Computed values

When the (100) surface of FeB₂ (Pnma, #62) (film thickness 7.2 Å) is calculated with vdW-DF-cx, the work function Φ is 5.38 eV. When tantalum on the titanium site (site 3 of 3) in ordered Hf₀.₂₅Ti₀.₇₅Si₀.₅Ge₀.₅ (Pm, #6) (dopant: Ta, 16.7%) is calculated with PBE, the a-axis length is 5.168 Å, the unit-cell parameter b is 3.700 Å, the c-axis lattice parameter is 7.270 Å, the average nearest-neighbor distance at the 7-coordinate dopant site is 2.739 Å and the volume change per atom is 0.104 %.